Calculated properties

AlH2Cp adsorbed on Al-terminated D023-ZrAl3(110) was studied in detailed balance with unit sticking on r2SCAN+rVV10//rev-vdW-DF2 (remark: the same calculation in rev-vdW-DF2 missed its lab check on binding energies), where its log10(k$_{des}$/s⁻¹) at 200 °C equals -9.7, its log10(k$_{des}$/s⁻¹) at 300 °C equals -4.9 and its log10(k$_{des}$/s⁻¹) at 400 °C equals -1.6. Within detailed balance with unit sticking on rev-vdW-DF2, IrCp(CO)2 adsorbed on Ir(100) (remark: this method missed its lab check on binding energies; an adsorbate's ring lies on the surface, and has nearly left its metal) is found to have a log10(k$_{des}$/s⁻¹) at 200 °C of -30.9, a log10(k$_{des}$/s⁻¹) at 300 °C of -22.2 and a log10(k$_{des}$/s⁻¹) at 400 °C of -16.1.